Calculations on fcc Ti with PBE yield a density of states within about 0.2 eV of the Fermi level of 1.725 states/eV per atom, a mean Fermi velocity of 3.371 10⁵ m/s, a shear modulus (Hill average) of 37.47 GPa, a Young's modulus (Hill average) of 100.8 GPa, an elastic constant C11 of 133.4 GPa and an elastic constant C12 of 95.30 GPa. Experiment gives Ti (P63/mmc) a Young's modulus of 110 GPa (approximate). Experiment gives Ti (phase not stated) a shear modulus of 44 GPa (298 K, from measured Young's modulus and Poisson's ratio, impulse excitation).
With PBEsol, we obtain for GeVN2F2 (Pm, No. 6) a density of states within about 0.2 eV of the Fermi level of 0.325 states/eV per atom, a spin polarisation near the Fermi level of 83.78 % and a largest spin moment on one atom of 0.740 μB.
Calculations on Cd2SSe (R-3m) with PBEsol (remark: doubtful) yield a density of states within about 0.2 eV of the Fermi level of 0.127 states/eV per atom.
Calculations on InBPAs (P3m1, No. 156) (under biaxial strain of -1.6% in the (10-10) plane) with RPBE yield a density of states within about 0.2 eV of the Fermi level of 0.049 states/eV per atom.
Calculations on hcp Ag (under biaxial strain of -1.2% in the (10-10) plane) with optB88-vdW yield a density of states within about 0.2 eV of the Fermi level of 0.281 states/eV per atom, a mean Fermi velocity of 13.54 10⁵ m/s, an energy relative to the unstrained cell of 2.224 meV/atom and a mean in-plane stress, positive in tension of -1.809 GPa.
Calculations on Na4PNF2 (P3m1, No. 156) (P = 9 GPa) with PBE yield a density of states within about 0.2 eV of the Fermi level of 0.148 states/eV per atom.
Calculations on a 2D form of ScVTe10 (biaxial strain ε∥ = -0.8%) with PBE yield a density of states within about 0.2 eV of the Fermi level of 0.388 states/eV per atom, a spin polarisation near the Fermi level of 34.55 %, a largest spin moment on one atom of 1.123 μB, an energy relative to the unstrained cell of 1.221 meV/atom and a mean in-plane stress, positive in tension of -0.523 N/m.
With revPBE, we obtain for TiMoRu2N2 (P4mm, No. 99) a density of states within about 0.2 eV of the Fermi level of 0.771 states/eV per atom.
Calculations on Ca2Ru2N3F3 (Fmm2) with SCAN yield a density of states within about 0.2 eV of the Fermi level of 0.170 states/eV per atom.
Calculations on RuIr (R-3m, No. 166) with PBE yield a density of states within about 0.2 eV of the Fermi level of 0.940 states/eV per atom and a mean Fermi velocity of 6.754 10⁵ m/s.
Calculations on LiFeAs (P4/nmm, No. 129) (+1.5% uniaxial deformation along [001]) with PBEsol yield a density of states within about 0.2 eV of the Fermi level of 0.619 states/eV per atom, a spin polarisation near the Fermi level of -39.52 %, a largest spin moment on one atom of 0.353 μB, an energy relative to the unstrained cell of 0.815 meV/atom and a uniaxial stress, positive in tension of 1.313 GPa.
With PBE+D3(BJ), we obtain for ZrSSe (P-6m2, No. 187) (at the lattice parameters of WSSe) a density of states within about 0.2 eV of the Fermi level of 0.569 states/eV per atom.
With PBE, we obtain for MnFe3PdNi3 (P4mm, No. 99) (+1% strain along the [110] axis, no transverse cell relaxation) a density of states within about 0.2 eV of the Fermi level of 0.771 states/eV per atom, a spin polarisation near the Fermi level of -54.05 %, a largest spin moment on one atom of 3.504 μB, an energy relative to the unstrained cell of 0.819 meV/atom and a uniaxial stress, positive in tension of 2.175 GPa.
Calculations on TiOs (Pm-3m, No. 221) (at the lattice parameters of HfOs) with vdW-DF-cx yield a density of states within about 0.2 eV of the Fermi level of 0.194 states/eV per atom and a mean Fermi velocity of 6.340 10⁵ m/s.
With SCAN, we obtain for gamma′-NbCo3 (under biaxial strain of -3% in the (001) plane) a density of states within about 0.2 eV of the Fermi level of 0.726 states/eV per atom and a mean Fermi velocity of 2.974 10⁵ m/s.
Calculations on bcc Mg with PBEsol yield a density of states within about 0.2 eV of the Fermi level of 0.424 states/eV per atom, a mean Fermi velocity of 11.27 10⁵ m/s, an elastic constant C11 of 35.26 GPa, an elastic constant C12 of 37.71 GPa and an elastic constant C44 of 31.95 GPa.